beta-Ga2O3 [C2/m], Li on Ga's site next to a vacancy of O, charge +1, spin 1/2, on the Ga site with 4 O at a mean 1.84 Å and the O site with 3 Ga at a mean 1.91 Å, about C1 symmetry, nucleus: Ga with 4 O at 1.83 to 1.89 Å, 1.89 Å from the atom with the most spin
functional: HSE06
∫(ρ↑ − ρ↓) dV over the atom's Voronoi cell: -0.006 electrons
s-projected spin magnetization within the atom's PAW sphere: -0.005 electrons
PAW-sphere p spin population of the atom: -0.010 electrons
integrated d spin density inside the atomic PAW sphere: 0.005 electrons

hydroxylated α-Al2O3(0001) slab carrying 15.3 bridging OH groups per square nanometer of surface, C atom (in C4H10O2Si; bonded to 2 H, O and C; one of 2 alike) of the adsorbed product of the step O-H* + O-Si(OEt)3* → (O)2Si(OEt)2* + EtOH (earlier: Si(OEt)4 binds at O-H and loses OEt as EtOH), coverage 0.73 per nm²
functional: r²SCAN+rVV10
remark: the product may have lower forms
bonded C–H distance: 1.10 Å
bonded C–O distance: 1.44 Å
C–C bond length: 1.51 Å
z coordinate relative to the highest non-hydrogen atom of the slab without adsorbate: 3.0 Å

amorphous In-Zn oxide (In:Zn = 5:1), In atom (with a share of the trapped electrons; neighbours O at 2.20, 2.21, 2.23, 2.25 and 2.25 Å; nearest metal In at 2.78 Å; 2.31 Å from the defect) at interstitial H (charge -1; as a hydroxyl; nearest metals Zn at 2.2 Å, In at 2.3 Å, In at 2.6 Å, In at 2.8 Å and In at 3.4 Å)
functional: r2SCAN
remark: not checked against measurements; a learned potential made the glass; it may ionize in a larger cell; metals trap two of the electrons, and in HSE06 such forms are almost never as stable as charge +1; without the cell's charged background, about 0.2 eV higher per unit of positive charge; with the core hole its sign may differ
initial-state contribution to the In 1s binding energy shift from the average over In atoms in the defect-free film: 0.15 eV
defect-induced initial-state shift in the In 1s binding energy of the same atom: 0.14 eV

wurtzite AlN [P63mc], S on N's site next to Sc on Al's site, charge 0, spin 1/2, about Cs symmetry, nucleus: Al with 4 N at 1.84 to 1.91 Å, 3.1 Å from the atom with the most spin, mean of 2 alike
functional: DD-PBE0 on HSE06 geometries
remark: the sign means little, as η is near 1
quadrupole coupling constant CQ(²⁷Al): -3.90 MHz

aqueous conversion of [Cd(C2H7O7P2)(H2O)4]⁺ (octahedral, singlet, ligand bound by 1 alcohol OH and 1 phosphoryl O, protonated at coordinated alcohol O and phosphoryl O ×3) to [Cd(C2H7O7P2)(H2O)6]⁺ (capped trigonal prismatic, singlet, ligand bound by 1 phosphoryl O, protonated at alcohol O and phosphoryl O ×3), balanced by liquid water; ligand, in any protonation state: 1-hydroxyethane-1,1-diphosphonate
functional: ωB97M-V/SMD//B3LYP-D4 with 12 explicit outer waters and a learned potential's vibrations
remark: not checked against measurements; unsure by about 10 kJ/mol
standard Gibbs free energy change at 25 °C: 27.0 kJ mol⁻¹

a-InGaO (In:Ga = 2:1), O atom (bonded to 3 In and 1 Ga; 2.08 Å from the defect) at an O vacancy holding two H (charge +2; as one H on metal and a hydroxyl; the missing O was bonded to 1 In and 2 Ga; nearest metals Ga at 2.0 Å, Ga at 2.1 Å, In at 2.4 Å, In at 3.0 Å and Ga at 3.7 Å)
functional: r2SCAN
remark: not checked against measurements; a learned potential made the glass; without the cell's charged background, about 0.2 eV higher per unit of positive charge; with the core hole its sign may differ
initial-state contribution to the O 1s binding energy shift from the average over O atoms in the defect-free film: -0.17 eV
defect-induced initial-state shift in the O 1s binding energy of the same atom: 0.21 eV

a-InZnO (In:Zn = 2:1), O atom (bonded to 4 In; 3.04 Å from the defect) at an O vacancy (charge +2; the missing O was bonded to 4 In; nearest metals In at 2.1 Å, In at 2.3 Å, In at 2.5 Å, In at 2.6 Å and In at 3.3 Å)
functional: LAK on r²SCAN geometries
remark: such values missed their lab check; a learned potential made the glass
¹⁷O NMR quadrupolar coupling parameter C_Q: 2.18 MHz

gas-phase dissociation BPhCl2⁺ → BPhCl + Cl⁺
functional: ωB97M-V//ωB97X-D3(BJ)
remark: not checked against measurements
energy change on dissociation at 0 K: 9.09 eV

a-GaZnO (Ga:Zn = 1:5), Zn atom (bonded to 4 O; 2.39 Å from the defect) at an O vacancy holding one H (charge +1; as H on metal; the missing O was bonded to 1 Ga and 3 Zn; nearest metals Ga at 1.7 Å, Zn at 2.0 Å, Zn at 2.3 Å, Zn at 2.4 Å and Zn at 3.4 Å)
functional: r2SCAN
remark: not checked against measurements; a learned potential made the glass; without the cell's charged background, about 0.2 eV higher per unit of positive charge; with the core hole its sign may differ
initial-state contribution to the Zn 1s binding energy shift from the average over Zn atoms in the defect-free film: 0.45 eV
defect-induced initial-state shift in the Zn 1s binding energy of the same atom: 0.31 eV

amorphous SiO2 surface with 4.1 OH nm⁻², etch step (*O)2Si(OH)2 + HF(g) + HF(g) → (*O)2SiF(OH) + HF(g) + H2O(g) (HF replacing OH, with a second HF as the proton's relay), at a site where one Si atom starts bonded to O at 1.60, O at 1.63, O at 1.64, O at 1.64 Å, 1.45 nm² cell
functional: transition-state theory on r²SCAN+rVV10
remark: this method missed its lab check on barriers; a higher saddle may lie on the way; one patch of a glass that a learned potential made; one site of one small amorphous model; the products lie above the transition state; the surface is metastable, as it has a lower form
log10 of the unimolecular rate constant in s⁻¹ at 25 °C, adsorbed state to transition state: 1.2
log10 of the unimolecular rate constant in s⁻¹ at 250 °C, adsorbed state to transition state: 5.8
log10 of the unimolecular rate constant in s⁻¹ at 600 °C, adsorbed state to transition state: 8.2

tin-doped tetragonal-phase HfO2 (P42/nmc), doping level 6.25% of cation sites, clamped to the polar phase's (001) plane at -2% biaxial strain, in its own lowest orientation, one quasi-random Hf30Sn2O64 cell
functional: HSE06 on r²SCAN+rVV10 geometries
remark: not checked against measurements; the tetragonal cell is distorted, and is tetragonal only on average
energy of the highest filled state with respect to the polar Pca2_1 film's, with the anions as the alignment reference: -0.09 eV
ΔE_CBM vs polar Pca21 film (anion alignment): 0.25 eV

H-terminated Si(100)-(2×1) with one H per dimer atom, reaction Si-H* + Al(iBu)3 → Si-Al(iBu)2* + isobutane (ligand exchange on a hydrogen-ended surface), 1.18 nm² cell
functional: transition-state theory on rev-vdW-DF2//r²SCAN+rVV10
remark: not checked against measurements; crowded by its periodic images
common logarithm of the rate coefficient in s⁻¹ for reaction from the adsorbed state at T = 100 °C: 1.3
common logarithm of the rate coefficient in s⁻¹ for reaction from the adsorbed state at T = 200 °C: 3.7
common logarithm of the rate coefficient in s⁻¹ for reaction from the adsorbed state at T = 300 °C: 5.3
common logarithm of the rate coefficient in s⁻¹ for reaction from the adsorbed state at T = 400 °C: 6.4

a-InZnO (In:Zn = 1:2), O atom (bonded to 4 Zn; 2.72 Å from the defect) at an O vacancy with one H 2.9 Å away (charge -1; as H on metal; the missing O was bonded to 4 Zn; the metals nearest to the vacant site are Zn at 1.5 Å, Zn at 1.6 Å, Zn at 1.8 Å, Zn at 2.3 Å and Zn at 3.2 Å)
functional: r2SCAN
remark: not checked against measurements; a learned potential made the glass; it may ionize in a larger cell; metals trap two of the electrons, and in HSE06 such forms are almost never as stable as charge +1; without the cell's charged background, about 0.2 eV higher per unit of positive charge; with the core hole its sign may differ
initial-state contribution to the O 1s binding energy shift from the average over O atoms in the defect-free film: -0.31 eV
defect-induced initial-state shift in the O 1s binding energy of the same atom: -0.24 eV

AlP (F-43m) at 6.25% O occupancy of the P site (1.5×10²¹ O atoms per cm³), periodic array of neutral dopants, at the undoped r2SCAN lattice, site symmetry 3m, no spin-orbit coupling
functional: TASK on r²SCAN geometries
remark: not checked against measurements; other states lie between the host-like edges
theoretical doped-minus-undoped band gap difference using the host-like band edges: 0.103 eV

4H-SiC [P63mc], N on C's site next to N on C's site, 4H polytype, charge 0, on the C site with 4 Si at 1.89 Å and the C site with 4 Si at 1.88 to 1.90 Å, atom: N with 4 Si at 1.82 to 2.02 Å, part of the defect
functional: r2SCAN
ground-state Bader charge of N: -2.32 e

MgO, Mn dopant on a Mg site (Mn_Mg), charge 0, spin 5/2, about Oh symmetry, nucleus: Mg with 6 O at 2.06 to 2.11 Å, 4.22 Å from the atom with the most spin, mean of 6 alike
functional: HSE06
remark: the isotropic part lacks core polarization
A_iso(²⁵Mg): -0.40 MHz
²⁵Mg axial hyperfine parameter b (A∥ = a + 2b): -0.09 MHz